triuranium octoxide (U₃O₈) (#65), (010)-plane biaxial strain: +2.25%, cell clamped out of plane | HISS | magnetic moment: 0.2 μB/atom
V2CrS4Se2 (P3m1), +2.25% biaxial strain in the (0001) plane | HSE06 (remark: doubtful: the cells may be in different spin or electronic states, so their differences needn't come from the stated change) | magnetic moment: 0.2 μB/atom
HfNbVTe₆ (#156) | r2SCAN+rVV10 | magnetic moment: 0.2 μB/atom
ordered EuS₀.₅Te₀.₅ (#123), +3% strain along the [100] axis, no transverse cell relaxation | HSE06 | magnetic moment: 3.5 μB/atom
NiCo₃ (#129) | MS2 | magnetic moment: 1.5 μB/atom
MnSnGe (#107) | HSE06 | magnetic moment: 1.1 μB/atom
Ir₃Fe (#63) | PBEsol | magnetic moment: 0.0 μB/atom
Ni₃Pt₄Cu (#123), at 2.5 GPa | PBEsol | magnetic moment: 0.4 μB/atom
Mg3MnO4 (Pmmm) | WC | magnetic moment: 0.0 μB/atom
Ni₃Co (#194), (0001) in-plane biaxial strain of +2.4% | PBEsol | magnetic moment: 0.9 μB/atom [expt.: unstrained Co0.25Ni0.75 (alloy, Fm-3m): saturation moment per atom 0.89 μB]
RbFeCl₃ (#221) | LDA | magnetic moment: 0.0 μB/atom
Mn2FeGa3 (P4/mmm) | PBEsol | magnetic moment: 0.3 μB/atom
NpNi2Ge2 (P4/mmm) | HSE12 | magnetic moment: 0.0 μB/atom
ScCu₂O₄ (#88) | v2-sregTM | magnetic moment: 0.1 μB/atom
Fe3Ir5 (P2/m) | BEEF-vdW | magnetic moment: 0.0 μB/atom
Ba₃MnSb₂O₆ (#164), at 3 GPa | LDA | magnetic moment: 0.4 μB/atom
Fe2CuAlC (P4/mmm) | r2SCAN | magnetic moment: 0.8 μB/atom
FeCo₂PtN (#123) | r2SCAN-L | magnetic moment: 1.2 μB/atom
Pt₄CoAl₅ (#123) | r2SCAN | magnetic moment: 0.1 μB/atom
CrPt (#51), (001)-plane biaxial strain: -3%, cell clamped out of plane | BEEF-vdW | magnetic moment: 0.0 μB/atom
VFeAu₄ (#65) | LDA (remark: doubtful) | magnetic moment: 0.0 μB/atom
CsTiI₃ (#194), (101̄0)-plane biaxial strain: +2%, cell clamped out of plane | r2SCAN | magnetic moment: 0.4 μB/atom
MoCo₅Si₄ (#123) | PBEsol | magnetic moment: 0.2 μB/atom
Fe₄Co₃ (#139) | mBEEF | magnetic moment: 2.4 μB/atom
FeCo₂Rh (#119) | LDA | magnetic moment: 1.1 μB/atom
Sr₃MgFe₂O₉ (#164) | PBEsol+U | magnetic moment: 0.0 μB/atom
Mn3Si2Te6 (P-31c) | TM (remark: not the ground state) | magnetic moment: 1.2 μB/atom
MnCoSn (#63) | BEEF-vdW | magnetic moment: 1.3 μB/atom [expt.: MnCoSn (Ni2In type, P63/mmc): saturation moment per atom 0.7 μB]
β-uranium disilicide (#191) | WC | magnetic moment: 0.5 μB/atom
Ti₂WCo₃AlGe₂ (#6) | PBEsol | magnetic moment: 0.1 μB/atom
Pd₅Mn₂Sb (#139) | vdW-DF-cx | magnetic moment: 0.0 μB/atom
CoI2, sheet, on the lattice of CdI2 | LDA | magnetic moment: 0.4 μB/atom